DFT results

YMoN2 (Pnma), (012) surface; r2SCAN meta-GGA; surface formation energy: 1.8 J/m²
RbGaSe3 (P21/c); r2SCAN+rVV10; V/N: 30 A^3/atom
MgCdS2 (R-3m); the study of doping limits (r2SCAN, against HSE06's band edges); p-type doping limit relative to the valence band maximum: 0.23 eV; n-type dopability limit below the conduction-band minimum (CBM): 0.06 eV
NdMnTi2O6(001) surface (P42/nmc); r2SCAN meta-GGA (remark: perhaps lowered by a distortion); surface formation energy: 1.4 J/m²